First-principles data

* In2Ga2AlN5 [C2], (100) surface, 14.8 Å film: DFT-PBEsol surface energy γ 2.8 J/m^2
* BrI₂La (001) surface [P2₁/m, No. 11], film 15.0 angstroms in thickness: DFT-r2SCAN surface energy γ 0.1 J/m^2